crystal	case	functional	remark	result
polar o-phase (Pca21) HfO₂ (001) film with 6 layers of metal ions and vacuum on both sides	polar axis c, with 2 × (OH⁻ added on the positive face and H⁺ added on the negative face) per 26 Å² cell, faces named by its polarization as cut	HSE06 on r²SCAN+rVV10 geometries	not checked against measurements; the film left that phase as it relaxed, and what it became depends on the search; sensitive to the arrangement of H; the k-mesh can miss a band edge	ionisation energy (polarization's positive face) 7.43 eV; ionisation energy (polarization's negative face) 7.43 eV; electron affinity (polarization's positive face) 1.78 eV; electron affinity (polarization's negative face) 1.79 eV; computed band gap (counting any surface states) 5.64 eV
freestanding (1̄11)-oriented monoclinic Hf₀.₅Zr₀.₅O₂ (P21/c) thin film with a thickness of 8 cation layers	Hf and Zr on alternate atomic planes, top and bottom surfaces each with 4 × (2 F in place of one O) per 44 Å² cell	one-shot HSE06 on r²SCAN+rVV10 orbitals and geometries	not checked against measurements; the k-mesh can miss a band edge	ionisation energy (face with the higher vacuum level) 10.68 eV; ionisation energy (face with the lower vacuum level) 10.37 eV; electron affinity (face with the higher vacuum level) 5.17 eV; electron affinity (face with the lower vacuum level) 4.86 eV; computed band gap (counting any surface states) 5.51 eV